Computed values

Compound & Space group & Case & Functional & Remark & Magnetic moment per atom [μB per atom] & measured \\
\hline
manganese sulfide (MnS) & Cmc2$_{1}$ & cell parameters taken from MnSe & r2SCAN & - & 0.0 & - \\
intermetallic RuCo$_{2}$Ag & P3m1 & at 6 GPa & r2SCAN & - & 0.8 & - \\
Pd3FeCu2 & P4/mmm & - & HSEsol & - & 0.7 & - \\
LuOsH6 & R-3m & - & r²SCAN+SOC & - & 0.1 & - \\
ruthenium cobalt lead oxide (RuCoPbO$_{6}$) & P312 & at 6 GPa & LDA+U & - & 0.1 & - \\
intermetallic TiNbMn$_{2}$ & P4/mmm & - & r²SCAN+rVV10 & - & 0.1 & - \\
intermetallic CrNiIrPt & Pmmm & - & r2SCAN & - & 0.7 & - \\
TmBi$_{2}$S$_{4}$Br & P4/mmm & - & r2SCAN & - & 0.2 & - \\
CsErTe2 & R-3m & - & r2SCAN & not the ground state; doubtful: the cell isn't fully relaxed & 0.7 & - \\
Fe3Ge & Pm-3m & +1.6% biaxial strain in the (001) plane, other dimensions held & r2SCAN & - & 2.0 & unstrained Fe3Ge (cubic, Pm-3m): saturation moment per atom = 1.65 μB \\
La2Mn2O3Te2 & I4/mmm & -2.4% biaxial strain in the (100) plane & LDA+U & - & 0.0 & - \\
scandium vanadium oxide (Sc$_{2}$V$_{2}$O$_{7}$) & C2/m & - & HSE06 & - & 0.2 & - \\
Rb2MnF4 & I4/mmm & - & HSE06 & - & 0.0 & - \\
nickel gallium oxide (NiGaO$_{3}$) & P6$_{3}$/mmc & (11$\bar{2}$0) in-plane biaxial strain of +1% & PBEsol & - & 0.2 & - \\
τ-MnAl & P4/mmm & - & BEEF-vdW & - & 1.2 & - \\
intermetallic Mn$_{3}$Mo & Immm & (001) in-plane biaxial strain of -0.8% & optB86b-vdW & - & 0.8 & - \\